First-principles data

Q: What does DFT (PBE) give for a two-dimensional (2D) nanosheet of AsGe2P (+3% biaxial strain in its plane) (remark: doubtful)?
A: The ionization energy is 5.36 eV.

Q: What does HSE06 hybrid DFT give for a two-dimensional (2D) nanosheet of SeSn (+1.5% biaxial strain in its plane)?
A: The theoretical smallest direct gap is 1.292 eV.

Q: What does SevenNet-l3i5 (machine-learned potential) give for HfS3Sn (space group Pnma) (-1% uniaxial strain along [010])?
A: The energy relative to the unstrained cell is 0.607 meV/atom and the uniaxial stress, positive in tension is -0.770 GPa.

Task: estimate the PET-OMat-S (machine-learned potential) result for a sheet of NbWTe4 (+0.75% uniaxial strain in its plane, at right angles to a shortest lattice vector).
Answer: energy relative to the unstrained cell 0.339 meV/atom and uniaxial stress, positive in tension 0.386 N/m

Q: What does PET-OMat-S (machine-learned potential) give for FeMnPt2 (space group Pmmm) (remark: not the ground state)?
A: The shear modulus (Hill average) is 80.94 GPa, the Young's modulus (Hill average) is 210.1 GPa, the Poisson's ratio (Hill average) is 0.298, the longitudinal speed of sound in a polycrystal is 4.421 km/s, the transverse speed of sound in a polycrystal is 2.371 km/s and the elastic Debye temperature is 323.7 K.

Q: What does PET-OMAD-S (machine-learned potential) give for rhombohedral KNbO3 (space group R3m) (-2.4% uniaxial strain along [11-20], other dimensions held)?
A: The lowest optical phonon at the zone centre (negative if imaginary) is 136.6 cm⁻¹.

Task: estimate the PBE+U result for double perovskite GdO6RuSr2.
Answer: net moment 0.00 μB/atom

Task: estimate the r2SCAN meta-GGA result for TiV3O8 (space group Pmmm).
Answer: theoretical band gap 0.00 eV

Q: What does DFT (PBEsol) give for Zr5CuSn3 (space group P63/mcm) (-3% uniaxial strain along [11-20])?
A: The theoretical band gap is 0.00 eV.

Q: What does WC give for Al3CoNi2 (space group P4/mmm) (+1% biaxial strain in the (001) plane)?
A: The density of states within about 0.4 eV of the Fermi level is 0.485 states/eV per atom, the spin polarisation near the Fermi level is 5.90 % and the largest spin moment on one atom is 0.387 μB.

Task: estimate the DFT (PBEsol) result for Al3Cu3Ni2 (space group P4mm) (at 15 GPa).
Answer: density of states within about 0.2 eV of the Fermi level 0.365 states/eV per atom

Task: estimate the DFT (PBEsol) result for TaWAl6 (space group P4/mmm).
Answer: lattice constant a 3.821 Å, lattice constant c 8.356 Å, density 7.170 g/cm³ and mean distance to the nearest neighbour 2.702 Å